DFT results

the intermediate in the aqueous cleavage of the Si-H bond of Si(SiH3)F2-H (a cluster model of silicon) by water (helped by NH3), 3 further explicit waters, etchant at 1 mol/L, associative path; at this point: adduct by ωB97M-V/SMD//B3LYP-D4 → Wiberg bond index of the Si–H bond to the leaving group 0.86, net atomic charge of the silicon centre from intrinsic atomic orbitals 1.31 e, IAO atomic charge on the departing H atom -0.22 e, Wiberg bond index of the newly formed Si–O bond 0.68
second transition state in the aqueous cleavage of the Si-H bond of SiH2(NH2)-H (a cluster model of hydrogen-rich nitride or polysilazane) by HF, 3 further explicit waters, etchant at 1 mol/L, associative path; at this point: Si-O forms by ωB97M-V/SMD//B3LYP-D4 → Wiberg bond index of the Si–H bond to the leaving group 0.86, net atomic charge of the silicon centre from intrinsic atomic orbitals 1.02 e, IAO atomic charge on the departing H atom -0.23 e, Wiberg bond order (WBO) of the forming silicon–oxygen bond 0.06
the second transition state in the aqueous oxidation of the Si-H bond of Si(OH)-H on an edge of a ten-atom cage cut from silicon and capped with H, as on a (100) face (a cluster model of silicon) by H2O2 with HCl, 3 further explicit waters, etchant at 1 mol/L, its parts already together, multistep oxidation; at this point: H transfer by ωB97M-V/SMD//B3LYP-D4 → Wiberg bond index of the Si–H bond to the leaving group 0.92, net atomic charge of the silicon centre from intrinsic atomic orbitals 0.64 e, IAO atomic charge on the departing H atom -0.13 e
the first transition state in the aqueous oxidation of the Si-H bond of Si-H on the dimer of a nine-atom cage cut from Si(100) and capped with H (a cluster model of silicon) by H2O2 with NH3, 3 further explicit waters, etchant at 1 mol/L, its parts already together, multistep oxidation; at this point: Si-O forms by ωB97M-V/SMD//B3LYP-D4 → Wiberg bond index of the Si–H bond to the leaving group 0.91, net atomic charge of the silicon centre from intrinsic atomic orbitals 0.21 e, IAO atomic charge on the departing H atom -0.11 e, Wiberg bond order (WBO) of the forming silicon–oxygen bond 0.17